Simulation summary

amorphous In-Ga-Zn oxide (In:Ga:Zn = 1:4:1), O atom (bonded to 3 Ga; 2.77 Å from the defect) at an O vacancy holding one H (charge +1; as H on metal; the missing O was bonded to 1 In and 2 Ga; nearest metals Ga at 1.9 Å, In at 2.5 Å, Ga at 2.9 Å, Ga at 2.9 Å and Ga at 3.3 Å) by HSE06 on r2SCAN geometries (remark: such values missed their lab check; a learned potential made the glass) => C_Q (e²qQ/h) of ¹⁷O 5.65 MHz
ligand-exchange pathway from MoO₂I₂ + AlCl₃ to MoO₂ClI + AlCl₂I in the gas phase by ωB97X-D3(BJ) => Mo–I interatomic distance for the bond that reacts in the first reactant 2.57 Å, Mayer bond index for the Mo-I bond that reacts in the first reactant 1.12, first reactant's Hirshfeld charge on molybdenum 0.75 e, separation between the Al and Cl atoms of the second reactant's reacting bond 2.07 Å, Al–Cl Mayer bond order in the second reactant (reacting bond) 1.27, q(Al) (Hirshfeld, second reactant) 0.54 e